According to r²SCAN, Pd₂Ni in I4/mmm, No. 139 has a modulus of rigidity of 72 GPa and a Young's modulus of 192 GPa.

At the r²SCAN level, Ru₄LaSb₁₂ in Im3̄, No. 204 shows a modulus of rigidity of 57 GPa and a Young's modulus of 144 GPa.

At the r²SCAN level, Zn₂Pd₆Na in P4₂/mnm, No. 136 shows a modulus of rigidity of 40 GPa and a Young's modulus of 107 GPa.

According to r²SCAN, Al₃Sc₉N₂ in P3̄m1, No. 164 has a modulus of rigidity of 60 GPa and a Young's modulus of 148 GPa.

According to r2SCAN+rVV10, WMg₃O₆ in P2₁/c, No. 14 has a modulus of rigidity of 92 GPa and a Young's modulus of 231 GPa.

According to r²SCAN, Mg3Al14O24 in Cm has a modulus of rigidity of 111 GPa and a Young's modulus of 281 GPa.

At the r²SCAN level, Heusler SnMnCo₂ shows a modulus of rigidity of 92 GPa and a Young's modulus of 235 GPa.

According to r2SCAN+rVV10, TlBF₄ in Pnma, No. 62 has a modulus of rigidity of 6 GPa and a Young's modulus of 18 GPa.

According to r²SCAN, antiperovskite Mn3ZnN in Pm-3m has a modulus of rigidity of 79 GPa and a Young's modulus of 197 GPa.

At the GGA-PBEsol level, Ti₃HfN₂ in Amm2, No. 38 shows a modulus of rigidity of 118 GPa and a Young's modulus of 299 GPa.

At the r²SCAN level, Rh2Pt3 in I4/mmm shows a modulus of rigidity of 104 GPa and a Young's modulus of 275 GPa.

At the r²SCAN level, W₇Sn₈AgO₃₂ in P1, No. 1 shows a modulus of rigidity of 42 GPa and a Young's modulus of 106 GPa.

At the r²SCAN level, Zr4AlGe7 in I-4m2 shows a modulus of rigidity of 83 GPa and a Young's modulus of 202 GPa.

According to r²SCAN, Y2Zn3 in Cmmm has a modulus of rigidity of 31 GPa and a Young's modulus of 80 GPa.

According to r²SCAN, Pd₄Fe₃ in C2/m, No. 12 has a modulus of rigidity of 50 GPa and a Young's modulus of 138 GPa.

At the r²SCAN level, Zn₈RuGe₇As₁₂P₄ in P1, No. 1 shows a modulus of rigidity of 45 GPa and a Young's modulus of 112 GPa.

According to r²SCAN, VAcO₃ in Pm3̄m, No. 221 has a modulus of rigidity of 103 GPa and a Young's modulus of 263 GPa.

At the r2SCAN+rVV10 level, Y3GaO6 in R-3 shows a modulus of rigidity of 64 GPa and a Young's modulus of 169 GPa.

According to r²SCAN, HfNiGe in Pnma has a modulus of rigidity of 95 GPa and a Young's modulus of 240 GPa.

At the r²SCAN level, UZr2N3 in Pnma shows a modulus of rigidity of 128 GPa and a Young's modulus of 324 GPa.

At the r²SCAN level, WTaB in Cmcm, No. 63 shows a modulus of rigidity of 194 GPa and a Young's modulus of 481 GPa.

At the r²SCAN level, ZrReFe in Amm2 shows a modulus of rigidity of 78 GPa and a Young's modulus of 206 GPa.

According to r²SCAN, PdMgSm in P6̄2m, No. 189 has a modulus of rigidity of 20 GPa and a Young's modulus of 56 GPa.

According to r2SCAN+rVV10, cubic CdCsBr₃ has a modulus of rigidity of 16 GPa and a Young's modulus of 40 GPa. When CdCsBr3 (hexagonal, P63/mmc) is measured, the shear modulus is 7.7 GPa (G66 component).

According to r2SCAN+rVV10, Ag₅Sr in P6/mmm, No. 191 has a modulus of rigidity of 28 GPa and a Young's modulus of 74 GPa.

At the r²SCAN level, CdLiKO₂ in C2/m, No. 12 shows a modulus of rigidity of 15 GPa and a Young's modulus of 42 GPa.

According to r2SCAN+rVV10, Bi₁₆CrMg₇Ca₁₆ in P1, No. 1 has a modulus of rigidity of 21 GPa and a Young's modulus of 53 GPa.

According to r²SCAN, ZnPtHf in Cmcm, No. 63 has a modulus of rigidity of 60 GPa and a Young's modulus of 161 GPa.

According to r²SCAN, WNi6Al in P4/mmm has a modulus of rigidity of 104 GPa and a Young's modulus of 271 GPa.

At the GGA-PBEsol level, Bi₁₆Au₁₂ScLa₁₁ in P4̄, No. 81 shows a modulus of rigidity of 37 GPa and a Young's modulus of 96 GPa.

At the r²SCAN level, orthorhombic W₃Y₂O₁₂ in Pbcn, No. 60 shows a modulus of rigidity of 17 GPa and a Young's modulus of 44 GPa.

At the r²SCAN level, YPt5As in P4/mmm shows a modulus of rigidity of 57 GPa and a Young's modulus of 157 GPa.